Crystal; System; Theory; Remark; Franck–Condon shift d_FC in charge state +5, from the geometry of charge state +4 [eV]; Franck–Condon shift d_FC in charge state +4, from the geometry of charge state +5 [eV]
alpha-quartz silicon(IV) oxide; P_{O} defect, net spin moment: 0 μB for charge +5, 1 μB for charge +4; HSE06; "it has rearranged away from the named sites; an unsure charge correction; such values missed their lab check"; 1.77; 2.95